- Mn substituting for Ti at the (101) twin boundary in C54 TiSi2, 1.24 solute atoms per nm², with a the shortest axis and c the longest: DFT (r2SCAN) shortest Mn-Si contact 2.45 Å, Bader charge of the Mn solute 0.27 e, additional expansion perpendicular to the boundary plane vs. the clean boundary -0.06 Å